Calculated properties

At the HSE06 on r²SCAN geometries level, an O atom (neighbours Ga at 1.87 Å (which has 4 O), Ga at 1.93 Å (3 O), Zn at 1.96 Å (4 O), In at 2.64 Å (5 O); 2.91 Å from the defect) at an O vacancy (charge +1; the missing O was bonded to 1 In and 2 Ga; nearest metals Ga at 1.8 Å, Ga at 2.3 Å, In at 3.3 Å, In at 3.3 Å and Ga at 3.5 Å) in amorphous indium gallium zinc oxide with an atomic ratio of In:Ga:Zn = 1:2:1 (remark: a learned potential made the glass; this form is never the stable one in HSE06) shows a N_s↑ − N_s↓ in the atom's PAW sphere of 0.009 electrons and an atomic p spin population (PAW sphere) of 0.050 electrons.
At the r2SCAN meta-GGA level, a Zn atom (neighbours O at 1.89, 1.98 and 2.00 Å; nearest metal Ga at 2.78 Å; 2.04 Å from the defect) at an O vacancy (charge +1; the missing O was bonded to 1 Ga and 2 Zn; nearest metals Ga at 1.5 Å, Zn at 2.0 Å, Zn at 2.0 Å, Ga at 2.9 Å and Ga at 3.0 Å) in a-InGaZnO4 (cooling rate 3 K/ps) (remark: a learned potential made the glass; this form is never the stable one in HSE06) shows a N_s↑ − N_s↓ in the atom's PAW sphere of 0.018 electrons, an atomic p spin population (PAW sphere) of 0.028 electrons and an atomic d spin population ρ_d within the PAW radius of 0.016 electrons.
According to HSE06 on r²SCAN geometries, an H atom (neighbours Zn at 1.86 Å (which has 4 O), Ga at 1.94 Å (4 O), Ga at 2.19 Å (4 O); nearest O at 2.13 and 2.16 Å) with the most spin in its sphere at interstitial H (charge 0; as H on metal; nearest metals Zn at 1.9 Å, Ga at 1.9 Å, Ga at 2.2 Å, Ga at 2.9 Å and Zn at 2.9 Å) in amorphous Ga-Zn oxide (Ga:Zn = 5:1) (remark: a learned potential made the glass; this form is never the stable one in HSE06) has a N_s↑ − N_s↓ in the atom's PAW sphere of 0.289 electrons.
At the LAK on r²SCAN geometries level, an O atom (neighbours Ga at 1.83 Å (which has 3 O), Zn at 2.00 Å (5 O), Ga at 2.10 Å (5 O), Zn at 2.15 Å (5 O); 3.43 Å from the defect) at an O vacancy (charge +1; the missing O was bonded to 1 In, 1 Ga and 1 Zn; nearest metals Ga at 2.0 Å, Zn at 2.2 Å, In at 2.3 Å, In at 2.9 Å and Zn at 3.2 Å) in amorphous In-Ga-Zn oxide (In:Ga:Zn = 2:1:3) (remark: a learned potential made the glass; this form is never the stable one in HSE06) shows a N_s↑ − N_s↓ in the atom's PAW sphere of 0.002 electrons and an atomic p spin population (PAW sphere) of 0.052 electrons.
According to LAK on r²SCAN geometries, an O atom (neighbours Zn at 1.95 Å (which has 4 O), In at 2.15 Å (6 O), In at 2.22 Å (4 O), In at 2.23 Å (6 O); 3.39 Å from the defect) at an O vacancy (charge +1; the missing O was bonded to 4 In; nearest metals In at 2.0 Å, In at 2.3 Å, In at 2.4 Å, In at 2.8 Å and Zn at 3.7 Å) in amorphous oxide of In and Zn in the atomic ratio 2:1 (remark: a learned potential made the glass; the structure isn't a minimum in HSE06; it may ionize in a larger cell; this form is never the stable one in HSE06) has a N_s↑ − N_s↓ in the atom's PAW sphere of 0.004 electrons and an atomic p spin population (PAW sphere) of 0.041 electrons.
At the r2SCAN meta-GGA level, an O atom (neighbours In at 2.11 Å (which has 5 O), In at 2.14 Å (5 O), In at 2.14 Å (5 O); 2.38 Å from the defect) at an O vacancy (charge +1; the missing O was bonded to 3 In and 1 Zn; nearest metals Zn at 1.8 Å, In at 2.1 Å, In at 2.2 Å, In at 2.8 Å and Zn at 3.0 Å) in amorphous In-Ga-Zn oxide (In:Ga:Zn = 5:1:3) (remark: a learned potential made the glass; it may ionize in a larger cell; this form is never the stable one in HSE06) shows a N_s↑ − N_s↓ in the atom's PAW sphere of 0.007 electrons and an atomic p spin population (PAW sphere) of 0.031 electrons.
At the HSE06 on r²SCAN geometries level, an O atom (neighbours In at 2.05 Å (which has 5 O), In at 2.10 Å (5 O), In at 2.12 Å (4 O); 2.32 Å from the defect) at an O vacancy (charge +1; the missing O was bonded to 3 In; nearest metals In at 1.8 Å, In at 2.1 Å, In at 2.3 Å, In at 3.1 Å and Ga at 3.3 Å) in amorphous indium gallium zinc oxide with an atomic ratio of In:Ga:Zn = 2:1:1 (remark: a learned potential made the glass; it may ionize in a larger cell; this form is never the stable one in HSE06) shows a N_s↑ − N_s↓ in the atom's PAW sphere of 0.011 electrons and an atomic p spin population (PAW sphere) of 0.031 electrons.
At the LAK on r²SCAN geometries level, an O atom (neighbours Zn at 1.97 Å (which has 4 O), In at 2.13 Å (5 O), In at 2.25 Å (6 O), In at 2.49 Å (4 O); 2.1 Å from the defect) at an O vacancy (charge +1; the missing O was bonded to 2 In and 1 Ga; nearest metals In at 1.7 Å, Ga at 1.8 Å, In at 2.5 Å, Ga at 2.9 Å and Zn at 3.0 Å) in amorphous indium gallium zinc oxide with an atomic ratio of In:Ga:Zn = 2:3:1 (remark: a learned potential made the glass; this form is never the stable one in HSE06) shows a N_s↑ − N_s↓ in the atom's PAW sphere of 0.009 electrons and an atomic p spin population (PAW sphere) of 0.070 electrons.